{"compound": "W substitution for Mo at the (112)[1-10] symmetric tilt GB in C11b-type MoSi2", "system": "most stable site, one solute atom per 0.82 nm²", "method": "r2SCAN meta-GGA", "shortest W-Si distance from the solute [Å]": 2.59, "shortest W-Mo distance from the solute [Å]": 3.37, "Bader charge of the W solute [e]": 0.32, "Voronoi volume of the W solute [Å³]": 15.6}
{"compound": "C54 TiSi2 with W substituted on Ti sites at the (131) twin boundary", "system": "most stable site, one solute atom per 0.73 nm², with a the shortest axis and c the longest", "method": "r2SCAN meta-GGA", "shortest W-Si distance from the solute [Å]": 2.55, "shortest W-Ti distance from the solute [Å]": 3.15, "Bader charge of the W solute [e]": 0.16, "Voronoi volume of the W solute [Å³]": 14.1}